First-principles data

With HSE06, we obtain for the (100) surface of Rb2NbO3F (I4mm) (10.0 Å film) a computed bandgap of 1.97 eV. Calculations on CdCo2F6 (P-31m) with LDA+U yield a net magnetization of 0.67 μB/atom. With GGA-PBEsol, we obtain for an AgCuIn2S4(100) slab (I-42m, tetragonal) (11.3 Å film) an E_vac − E_CBM of 5.40 eV. With GGA-PBEsol, we obtain for a Zr3Ti2Ag(110) slab (P4/mmm, tetragonal) (10.8 Å film) a vacuum work function of 3.92 eV. With r²SCAN, we obtain for a neutral platinum-on-zirconium antisite defect (PtZr) in ZrPt6Cu (P4/mmm, tetragonal) (32-atom cell) an electronic density of states near the Fermi level (within about 0.4 eV) of 0.839 states/eV per atom. With GGA-PBEsol, we obtain for Sc4AgZn2Al (R-3m, rhombohedral) an electronic density of states near the Fermi level (within about 0.4 eV) of 0.807 states/eV per atom. With optB88-vdW, we obtain for a neutral tantalum vacancy defect (VTa) in Ta2Nb2Mn (I4/mmm, tetragonal) (25-atom cell) an electronic density of states near the Fermi level (within about 0.4 eV) of 1.030 states/eV per atom. With HSE06, we obtain for a titanium dopant on a zirconium site (TiZr) in Zr6C2N (P-31m, trigonal) (1 in 18) (remark: doubtful: the cells may differ in a second way, such as a distortion that only some of them made, so their differences needn't come from the stated change) an energy of substitution of 0.09 eV. Calculations on Cs4BeP2 (R-3m, rhombohedral) with PET-MAD-S 1.6 (machine-learned potential) yield a c44 of 3.80 GPa, a VRH Poisson's ratio of 0.374, a polycrystalline longitudinal sound velocity of 2.428 km s⁻¹, a polycrystalline shear wave velocity of 1.089 km s⁻¹ and an elastic Debye temperature θ_D of 106.6 K. Calculations on a germanium dopant on a copper site (GeCu) in B2 PdCu (Pm-3m, cubic) (1 in 16) with PET-OMAD-S (machine-learned potential) yield an energy of substitution of -1.93 eV. With rev-vdW-DF2, we obtain for a 2D sheet of Sn2SSe3 (R-3m, rhombohedral) (2 layers) an E_vac − E_VBM of 6.26 eV. With PBEsol+DMFT, we obtain for a CrMn2Si(110) slab (P4/mmm, tetragonal) (7.9 Å film) a maximum PM-phase persistent d-shell moment of 1.023 μ_B, a maximum equal-time d-shell moment of 2.267 μ_B and a mass enhancement m*/m of 1.798. With r²SCAN+rVV10, we obtain for a sheet of TaSiTe (P4/nmm) (1 layer) an electronic density of states near the Fermi level (within about 0.2 eV) of 0.403 states/eV per atom. Calculations on a neutral bismuth-on-gallium antisite defect (BiGa) in Sc10Ga3Bi3 (P-62m, hexagonal) (32-atom cell, from the pure elements) with SOGGA (remark: doubtful: it includes the strain energy of another functional's geometry) yield a defect formation energy of -0.52 eV. With r²SCAN, we obtain for a barium dopant on a strontium site (BaSr) (8-fold site) in Sr5In3 (Fmmm, orthorhombic) (1 in 20) an electronic density of states near the Fermi level (within about 0.4 eV) of 0.990 states/eV per atom. In the lab, bulk CdF2 (Fm-3m) shows a band gap of 8.0 eV (approximate). With BEEF-vdW, we obtain for a CdF2(110) slab (P4_2/mnm, tetragonal) (7.2 Å film) a computed bandgap of 2.98 eV.